When VNi2Ge in #11 is calculated with r2SCAN, the closest atom–atom distance is 2.317 Å. We ran PBEsol+DMFT on strontium on the barium site (Sr_{Ba}) in Ba2MgPd4In3 in #21 (sublattice concentration 1/6) and found that its largest long-lived d-shell local moment in the paramagnetic state is 0.015 μ_B and its largest equal-time local magnetic moment of any d shell is 0.596 μ_B. When PuPt2 in #227 is calculated with GAM, the mean density of states in a window of roughly ±0.4 eV centred on E_F is 2.355 states/eV per atom, the spin polarisation in the vicinity of the Fermi level is 77.48 % and the max. atomic spin moment m_s is 5.482 μ_B. We ran mBEEF on manganese on the tin site (Mn_{Sn}) in LiNbO3-type ZnSnO3 (sublattice concentration 1/8) and found that its net spin magnetization integrated over the cell is 3 μ_B and its max. atomic spin moment m_s is 2.880 μ_B. We ran vdW-DF-cx on Pd3AuSn in #15 (remark: doubtful: it includes the strain energy of another functional's geometry) and found that its formation energy from the elements is -0.35 eV per atom. We ran PBEsol on a (100)-oriented Hf2CoGe2 surface in #127 (12.4 Å thick film) and found that its calculated bandgap energy is 0.00 eV. When the (110) surface of HfTiMnRh in P4mm (6.5 Å film) is calculated with r2SCAN+rVV10 (remark: doubtful), the surface energy σ is 2.35 J m-2. We ran PBEsol on TaNbMo2C2 in #156 and found that its mean density of states in a window of roughly ±0.4 eV centred on E_F is 0.378 states/eV per atom.